First-principles data

Compound; Space group; Case; Theory; Remark; Result; measured
MgSc2O4; #64; -; DFT (PBEsol); -; "lowest optical phonon frequency at Γ (imaginary shown as negative) -186.2 cm^-1; ⟨ε_∞⟩ 4.349; isotropically averaged refractive index n(λ → ∞) 2.085"; -
GaBP2; R3m; +2% biaxial strain in the (0001) plane; r2SCAN meta-GGA; -; "lowest optical phonon frequency at Γ (imaginary shown as negative) 136.6 cm^-1; orientation-averaged phonon thermal conductivity at 300 K 34.27 W/m-K; lattice thermal conductivity κ_⊥ (normal to c) at 300 K 33.33 W/m-K; κ_L along the c axis at 300 K 36.16 W/m-K; mean κ_lat of the monoisotopic crystal at T = 300 K 36.46 W/m-K"; -
NbMo3; #71; -; DFT-LDA; -; lowest optical phonon frequency at Γ (imaginary shown as negative) 179.3 cm^-1; -
Rh2Sn3Pb; #42; -; BEEF-vdW; -; density of states within about 0.2 eV of the Fermi energy 0.477 states/eV per atom; -
MnPd5; P-62m; -; HSE06 hybrid DFT; not the ground state; "transverse elastic wave velocity in the polycrystal 2.128 km s⁻¹; θ_D from the mean sound velocity 288.3 K"; -
CaZn4O5; #139; -; r2SCAN meta-GGA; -; volume per atom 10.6 Å3/atom; -
ZnInGaHfN4; #6; -; optB88-vdW; -; directionally averaged hole effective mass (harmonic mean) 0.274 m0; -
PbGe8Si3; P3m1; at 2 GPa; r2SCAN meta-GGA; without LO-TO splitting; highest phonon wavenumber at q = 0 (without LO–TO splitting) 401 cm^-1; -
Mo2Ru2CoIrSi6; #42; -; HSE06 hybrid DFT; -; density of states within about 0.4 eV of the Fermi energy 0.327 states/eV per atom; -
CsZn4P2As; #123; -; r2SCAN meta-GGA; -; heat of formation -0.40 eV/atom; -
copper ditelluride (CuTe2); #58; -; MS0; -; density of states within about 0.2 eV of the Fermi energy 0.564 states/eV per atom; -
Hf2CS MAX phase; -; -; HISS; -; calculated bandgap 0.00 eV; -
WRh; Pmma; -; r2SCAN+D3(BJ); -; volume per atom 14.5 Å3/atom; -
Nb3WO8; #221; -; HSE06 hybrid DFT; without LO-TO splitting; highest phonon wavenumber at q = 0 (without LO–TO splitting) 640 cm^-1; -
Ti2WC2Si; #156; -; DFT (PBEsol); without LO-TO splitting; highest phonon wavenumber at q = 0 (without LO–TO splitting) 690 cm^-1; -
TiGaSi; Cmcm; -2.4% biaxial strain in the (001) plane; DFT (PBEsol); without LO-TO splitting; highest phonon wavenumber at q = 0 (without LO–TO splitting) 409 cm^-1; -
Y3LiAl3Ge2; P-62m; -; optB88-vdW; -; calculated bandgap 0.00 eV; -
ZrTiPd; I4mm; -; r2SCAN meta-GGA; -; heat of formation -0.46 eV/atom; -
Ba2AlIn3Se4Te4; Pm; -; PET-MAD-S 1.6 (machine-learned potential); -; volume per atom 35.0 Å3/atom; -
BaFe2C2; #139; -; MS1; -; density of states within about 0.2 eV of the Fermi energy 0.625 states/eV per atom; -
BeZn4Se2Te3; #8; -; GW (G0W0@HSE06); -; calculated bandgap 2.69 eV; -
Pd5Al; #123; -; r2SCAN meta-GGA; -; "phonon-limited basal-plane resistivity at 300 K 9.940 micro-ohm cm; c-axis ρ_e-ph at 300 K 13.53 micro-ohm cm; EPC constant λ 0.359; mean free path l_e of conduction electrons at 300 K 12.27 nm"; -
SnPbTi2O6; P4mm; -; DFT (PBEsol); -; electron effective mass m* 0.96 m0; -
YLuO2H2; #115; -; r2SCAN meta-GGA; -; electron effective mass m* 0.79 m0; -
calcium orthostannate (Ca2SnO4); #55; -; HSE06 hybrid DFT; -; calculated E_g^dir 4.569 eV; band gap = 5.05 eV
Ag2BiAsO6; C2; -; r2SCAN meta-GGA; doubtful: the cell and its end members may not have kept one structure; AgAsO3–AgBiO3 mixing energy (C2/m endmembers as reference) 19.44 meV per atom; -
Sc3CuAl3Si2; #189; -; rSCAN; -; calculated bandgap 0.00 eV; -
strontium pyrophosphate (Sr2P2O7); #12; -; MACE-MPA-0 (machine-learned potential); without LO-TO splitting; highest phonon wavenumber at q = 0 (without LO–TO splitting) 1038 cm^-1; -
AlB2N3; #119; -; DFT (PBEsol); without LO-TO splitting; highest phonon wavenumber at q = 0 (without LO–TO splitting) 1105 cm^-1; -
BeMg3SeTe3; P3m1; -; HSE06 hybrid DFT; without LO-TO splitting; highest phonon wavenumber at q = 0 (without LO–TO splitting) 462 cm^-1; -
TiIr2Ga; Fm-3m; -; PET-OMat-S (machine-learned potential); -; volume per atom 14.7 Å3/atom; -
YSc3Al2N6; P2/m; -; rVV10; -; directionally averaged hole effective mass (harmonic mean) 0.326 m0; -